Calculations on aluminium niobate (space group I4_1md) (temperature: 300) with Boltzmann equation in PET-MAD, on a structure that the potential relaxed and DFT didn't yield a share of the lattice thermal conductivity that is tunnelling between modes at 300 K by the Boltzmann equation in a learned potential of 14 %, a share of the heat-carrying phonons' scattering that is by four-phonon collisions at 300 K by the Boltzmann equation in a learned potential of 10 % and a free path beyond which half of the heat is carried at 300 K by the Boltzmann equation in a learned potential of 10.0 nm. With Boltzmann equation in PET-MAD, on a structure that the potential relaxed and DFT didn't, we obtain for LiGaF3 (space group P-31m) (temperature: 300) a share of the lattice thermal conductivity that is tunnelling between modes at 300 K by the Boltzmann equation in a learned potential of 8 %, a share of the heat-carrying phonons' scattering that is by four-phonon collisions at 300 K by the Boltzmann equation in a learned potential of 8 % and a free path beyond which half of the heat is carried at 300 K by the Boltzmann equation in a learned potential of 20.4 nm. Calculations on Li2Th3As2O4 (space group I4/mmm) (temperature: 300) with Boltzmann equation in PET-MAD, on a structure that the potential relaxed and DFT didn't yield a share of the lattice thermal conductivity that is tunnelling between modes at 300 K by the Boltzmann equation in a learned potential of 4 %, a share of the heat-carrying phonons' scattering that is by four-phonon collisions at 300 K by the Boltzmann equation in a learned potential of 6 % and a free path beyond which half of the heat is carried at 300 K by the Boltzmann equation in a learned potential of 18.7 nm. Calculations on La2HgS2Br4 (space group C2/m) (temperature: 300) with Boltzmann equation in PET-MAD, on a structure that the potential relaxed and DFT didn't yield a share of the lattice thermal conductivity that is tunnelling between modes at 300 K by the Boltzmann equation in a learned potential of 8 %, a share of the heat-carrying phonons' scattering that is by four-phonon collisions at 300 K by the Boltzmann equation in a learned potential of 7 % and a free path beyond which half of the heat is carried at 300 K by the Boltzmann equation in a learned potential of 16.3 nm. With Boltzmann equation in PET-MAD, on a structure that the potential relaxed and DFT didn't, we obtain for AlBO3 (space group R-3c) (temperature: 300) a share of the lattice thermal conductivity that is tunnelling between modes at 300 K by the Boltzmann equation in a learned potential of 1 %, a share of the heat-carrying phonons' scattering that is by four-phonon collisions at 300 K by the Boltzmann equation in a learned potential of 4 %, a free path beyond which half of the heat is carried at 300 K by the Boltzmann equation in a learned potential of 36.7 nm, a lattice thermal conductivity along a at 300 K by the Boltzmann equation in a learned potential of 41.02 W/(m K), a lattice thermal conductivity along b at 300 K by the Boltzmann equation in a learned potential of 41.02 W/(m K) and a lattice thermal conductivity along c at 300 K by the Boltzmann equation in a learned potential of 39.73 W/(m K). With Boltzmann equation in PET-MAD, on a structure that the potential relaxed and DFT didn't, we obtain for NaZnAs (space group F-43m) (temperature: 300, grain: 50) a share of the lattice thermal conductivity that is tunnelling between modes at 300 K by the Boltzmann equation in a learned potential of 8 %, a share of the heat-carrying phonons' scattering that is by four-phonon collisions at 300 K by the Boltzmann equation in a learned potential of 17 %, a free path beyond which half of the heat is carried at 300 K by the Boltzmann equation in a learned potential of 10.3 nm and a mean lattice thermal conductivity in grains of 50 nm at 300 K by the Boltzmann equation in a learned potential of 1.17 W/(m K). With Boltzmann equation in PET-MAD, on a structure that the potential relaxed and DFT didn't, we obtain for K2MgNi2O6 (space group C2/m) (temperature: 300) a share of the lattice thermal conductivity that is tunnelling between modes at 300 K by the Boltzmann equation in a learned potential of 3 %, a share of the heat-carrying phonons' scattering that is by four-phonon collisions at 300 K by the Boltzmann equation in a learned potential of 8 % and a free path beyond which half of the heat is carried at 300 K by the Boltzmann equation in a learned potential of 13.9 nm. Calculations on ZnBrCl (space group Pna2_1) (temperature: 300) with Boltzmann equation in PET-MAD, on a structure that the potential relaxed and DFT didn't yield a share of the lattice thermal conductivity that is tunnelling between modes at 300 K by the Boltzmann equation in a learned potential of 13 %, a share of the heat-carrying phonons' scattering that is by four-phonon collisions at 300 K by the Boltzmann equation in a learned potential of 24 % and a free path beyond which half of the heat is carried at 300 K by the Boltzmann equation in a learned potential of 11.7 nm. With Boltzmann equation in PET-OMAD, on a structure that the potential relaxed and DFT didn't, we obtain for Cs2BaHgSb2 (space group Pmc2_1) (temperature: 300) a share of the lattice thermal conductivity that is tunnelling between modes at 300 K by the Boltzmann equation in a learned potential of 42 %, a share of the heat-carrying phonons' scattering that is by four-phonon collisions at 300 K by the Boltzmann equation in a learned potential of 17 % and a free path beyond which half of the heat is carried at 300 K by the Boltzmann equation in a learned potential of 4.5 nm. With Boltzmann equation in PET-MAD, on a structure that the potential relaxed and DFT didn't, we obtain for AlZrF7 (space group Cmme) (temperature: 300) a share of the lattice thermal conductivity that is tunnelling between modes at 300 K by the Boltzmann equation in a learned potential of 12 %, a share of the heat-carrying phonons' scattering that is by four-phonon collisions at 300 K by the Boltzmann equation in a learned potential of 9 % and a free path beyond which half of the heat is carried at 300 K by the Boltzmann equation in a learned potential of 12.4 nm. Calculations on Li2MgCl4 (space group R-3) (temperature: 300) with Boltzmann equation in PET-MAD, on a structure that the potential relaxed and DFT didn't yield a share of the lattice thermal conductivity that is tunnelling between modes at 300 K by the Boltzmann equation in a learned potential of 51 %, a share of the heat-carrying phonons' scattering that is by four-phonon collisions at 300 K by the Boltzmann equation in a learned potential of 30 % and a free path beyond which half of the heat is carried at 300 K by the Boltzmann equation in a learned potential of 2.5 nm. With Boltzmann equation in PET-MAD, on a structure that the potential relaxed and DFT didn't, we obtain for trilithium vanadate (space group P-43m) (temperature: 300) a share of the lattice thermal conductivity that is tunnelling between modes at 300 K by the Boltzmann equation in a learned potential of 2 %, a share of the heat-carrying phonons' scattering that is by four-phonon collisions at 300 K by the Boltzmann equation in a learned potential of 6 % and a free path beyond which half of the heat is carried at 300 K by the Boltzmann equation in a learned potential of 35.1 nm. Calculations on KZnAs (space group P6_3/mmc) (temperature: 300) with Boltzmann equation in PET-MAD, on a structure that the potential relaxed and DFT didn't yield a share of the lattice thermal conductivity that is tunnelling between modes at 300 K by the Boltzmann equation in a learned potential of 1 %, a share of the heat-carrying phonons' scattering that is by four-phonon collisions at 300 K by the Boltzmann equation in a learned potential of 16 % and a free path beyond which half of the heat is carried at 300 K by the Boltzmann equation in a learned potential of 22.6 nm. Calculations on sodium lanthanum disulfide (space group R-3m) (temperature: 300) with Boltzmann equation in PET-MAD, on a structure that the potential relaxed and DFT didn't yield a share of the lattice thermal conductivity that is tunnelling between modes at 300 K by the Boltzmann equation in a learned potential of 3 %, a share of the heat-carrying phonons' scattering that is by four-phonon collisions at 300 K by the Boltzmann equation in a learned potential of 11 % and a free path beyond which half of the heat is carried at 300 K by the Boltzmann equation in a learned potential of 14.9 nm. Calculations on NaCoO2 (space group P63/mmc) (temperature: 300) with Boltzmann equation in PET-MAD, on a structure that the potential relaxed and DFT didn't yield a share of the lattice thermal conductivity that is tunnelling between modes at 300 K by the Boltzmann equation in a learned potential of 2 %, a share of the heat-carrying phonons' scattering that is by four-phonon collisions at 300 K by the Boltzmann equation in a learned potential of 10 % and a free path beyond which half of the heat is carried at 300 K by the Boltzmann equation in a learned potential of 39.2 nm. Calculations on CaI2 (space group Fd-3m) (temperature: 300) with Boltzmann equation in PET-MAD, on a structure that the potential relaxed and DFT didn't yield a share of the lattice thermal conductivity that is tunnelling between modes at 300 K by the Boltzmann equation in a learned potential of 6 %, a share of the heat-carrying phonons' scattering that is by four-phonon collisions at 300 K by the Boltzmann equation in a learned potential of 11 % and a free path beyond which half of the heat is carried at 300 K by the Boltzmann equation in a learned potential of 34.9 nm. With Boltzmann equation in PET-MAD, on a structure that the potential relaxed and DFT didn't, we obtain for IrAsTe (space group P2_13) (temperature: 300) a share of the lattice thermal conductivity that is tunnelling between modes at 300 K by the Boltzmann equation in a learned potential of 0.0 %, a share of the heat-carrying phonons' scattering that is by four-phonon collisions at 300 K by the Boltzmann equation in a learned potential of 2 % and a free path beyond which half of the heat is carried at 300 K by the Boltzmann equation in a learned potential of 112.7 nm. With Boltzmann equation in PET-MAD, on a structure that the potential relaxed and DFT didn't, we obtain for LaGeAsO6 (space group P312) (temperature: 300, grain: 20) a share of the lattice thermal conductivity that is tunnelling between modes at 300 K by the Boltzmann equation in a learned potential of 3 %, a share of the heat-carrying phonons' scattering that is by four-phonon collisions at 300 K by the Boltzmann equation in a learned potential of 3 %, a free path beyond which half of the heat is carried at 300 K by the Boltzmann equation in a learned potential of 18.4 nm and a mean lattice thermal conductivity in grains of 20 nm at 300 K by the Boltzmann equation in a learned potential of 4.52 W/(m K). Calculations on samarium orthovanadate (space group I4_1/amd) (temperature: 300) with Boltzmann equation in PET-OMat, on a structure that the potential relaxed and DFT didn't yield a share of the lattice thermal conductivity that is tunnelling between modes at 300 K by the Boltzmann equation in a learned potential of 5 %, a share of the heat-carrying phonons' scattering that is by four-phonon collisions at 300 K by the Boltzmann equation in a learned potential of 8 % and a free path beyond which half of the heat is carried at 300 K by the Boltzmann equation in a learned potential of 32.5 nm. With Boltzmann equation in PET-MAD, on a structure that the potential relaxed and DFT didn't, we obtain for M'-LuTaO4 (space group P2/c) (temperature: 300) a share of the lattice thermal conductivity that is tunnelling between modes at 300 K by the Boltzmann equation in a learned potential of 6 %, a share of the heat-carrying phonons' scattering that is by four-phonon collisions at 300 K by the Boltzmann equation in a learned potential of 4 % and a free path beyond which half of the heat is carried at 300 K by the Boltzmann equation in a learned potential of 18.2 nm. With Boltzmann equation in PET-MAD, on a structure that the potential relaxed and DFT didn't, we obtain for fergusonite LuNbO4 (space group C2/c) (temperature: 300) a share of the lattice thermal conductivity that is tunnelling between modes at 300 K by the Boltzmann equation in a learned potential of 8 %, a share of the heat-carrying phonons' scattering that is by four-phonon collisions at 300 K by the Boltzmann equation in a learned potential of 5 % and a free path beyond which half of the heat is carried at 300 K by the Boltzmann equation in a learned potential of 21.5 nm. With Boltzmann equation in PET-MAD, on a structure that the potential relaxed and DFT didn't, we obtain for Th2O2SeS (space group P4/nmm) (temperature: 300) a share of the lattice thermal conductivity that is tunnelling between modes at 300 K by the Boltzmann equation in a learned potential of 2 %, a share of the heat-carrying phonons' scattering that is by four-phonon collisions at 300 K by the Boltzmann equation in a learned potential of 3 % and a free path beyond which half of the heat is carried at 300 K by the Boltzmann equation in a learned potential of 19.9 nm. Calculations on RbCuTeO3 (space group P21/m) (temperature: 300) with Boltzmann equation in PET-MAD, on a structure that the potential relaxed and DFT didn't yield a share of the lattice thermal conductivity that is tunnelling between modes at 300 K by the Boltzmann equation in a learned potential of 25 %, a share of the heat-carrying phonons' scattering that is by four-phonon collisions at 300 K by the Boltzmann equation in a learned potential of 23 % and a free path beyond which half of the heat is carried at 300 K by the Boltzmann equation in a learned potential of 3.2 nm. Calculations on MgZnNBr (space group Cmcm) (temperature: 300) with Boltzmann equation in PET-MAD, on a structure that the potential relaxed and DFT didn't yield a share of the lattice thermal conductivity that is tunnelling between modes at 300 K by the Boltzmann equation in a learned potential of 5 %, a share of the heat-carrying phonons' scattering that is by four-phonon collisions at 300 K by the Boltzmann equation in a learned potential of 18 % and a free path beyond which half of the heat is carried at 300 K by the Boltzmann equation in a learned potential of 8.9 nm. Calculations on ZrNI (space group P42/nmc) (temperature: 300) with Boltzmann equation in PET-MAD, on a structure that the potential relaxed and DFT didn't yield a share of the lattice thermal conductivity that is tunnelling between modes at 300 K by the Boltzmann equation in a learned potential of 4 %, a share of the heat-carrying phonons' scattering that is by four-phonon collisions at 300 K by the Boltzmann equation in a learned potential of 8 % and a free path beyond which half of the heat is carried at 300 K by the Boltzmann equation in a learned potential of 24.1 nm. Calculations on NaCdP (space group F-43m) (temperature: 300, grain: 50) with Boltzmann equation in PET-MAD, on a structure that the potential relaxed and DFT didn't yield a share of the lattice thermal conductivity that is tunnelling between modes at 300 K by the Boltzmann equation in a learned potential of 3 %, a share of the heat-carrying phonons' scattering that is by four-phonon collisions at 300 K by the Boltzmann equation in a learned potential of 11 %, a free path beyond which half of the heat is carried at 300 K by the Boltzmann equation in a learned potential of 45.6 nm and a mean lattice thermal conductivity in grains of 50 nm at 300 K by the Boltzmann equation in a learned potential of 1.66 W/(m K). Calculations on RbLaO2 (space group R-3m) (temperature: 300) with Boltzmann equation in PET-MAD, on a structure that the potential relaxed and DFT didn't yield a share of the lattice thermal conductivity that is tunnelling between modes at 300 K by the Boltzmann equation in a learned potential of 5 %, a share of the heat-carrying phonons' scattering that is by four-phonon collisions at 300 K by the Boltzmann equation in a learned potential of 24 % and a free path beyond which half of the heat is carried at 300 K by the Boltzmann equation in a learned potential of 7.4 nm. With Boltzmann equation in PET-OMAD, on a structure that the potential relaxed and DFT didn't, we obtain for HgSc2S4 (space group Fd-3m) (temperature: 300, grain: 50) a share of the lattice thermal conductivity that is tunnelling between modes at 300 K by the Boltzmann equation in a learned potential of 13 %, a share of the heat-carrying phonons' scattering that is by four-phonon collisions at 300 K by the Boltzmann equation in a learned potential of 10 %, a free path beyond which half of the heat is carried at 300 K by the Boltzmann equation in a learned potential of 7.4 nm and a mean lattice thermal conductivity in grains of 50 nm at 300 K by the Boltzmann equation in a learned potential of 1.64 W/(m K). Calculations on Ba3In2P4 (space group C2/c) (temperature: 300) with Boltzmann equation in PET-MAD, on a structure that the potential relaxed and DFT didn't yield a share of the lattice thermal conductivity that is tunnelling between modes at 300 K by the Boltzmann equation in a learned potential of 9 %, a share of the heat-carrying phonons' scattering that is by four-phonon collisions at 300 K by the Boltzmann equation in a learned potential of 11 % and a free path beyond which half of the heat is carried at 300 K by the Boltzmann equation in a learned potential of 35.4 nm. With Boltzmann equation in PET-MAD, on a structure that the potential relaxed and DFT didn't, we obtain for gallium sesquisulfide (space group Imm2) (temperature: 300) a share of the lattice thermal conductivity that is tunnelling between modes at 300 K by the Boltzmann equation in a learned potential of 0.0 %, a share of the heat-carrying phonons' scattering that is by four-phonon collisions at 300 K by the Boltzmann equation in a learned potential of 9 % and a free path beyond which half of the heat is carried at 300 K by the Boltzmann equation in a learned potential of 70.1 nm. With Boltzmann equation in PET-MAD, on a structure that the potential relaxed and DFT didn't, we obtain for Pb2TeO5 (space group C2/c) (temperature: 300) a share of the lattice thermal conductivity that is tunnelling between modes at 300 K by the Boltzmann equation in a learned potential of 30 %, a share of the heat-carrying phonons' scattering that is by four-phonon collisions at 300 K by the Boltzmann equation in a learned potential of 14 % and a free path beyond which half of the heat is carried at 300 K by the Boltzmann equation in a learned potential of 2.1 nm. Calculations on CuGaGeS4 (space group I-4) (temperature: 300) with Boltzmann equation in PET-MAD, on a structure that the potential relaxed and DFT didn't yield a share of the lattice thermal conductivity that is tunnelling between modes at 300 K by the Boltzmann equation in a learned potential of 1 %, a share of the heat-carrying phonons' scattering that is by four-phonon collisions at 300 K by the Boltzmann equation in a learned potential of 17 % and a free path beyond which half of the heat is carried at 300 K by the Boltzmann equation in a learned potential of 135.6 nm.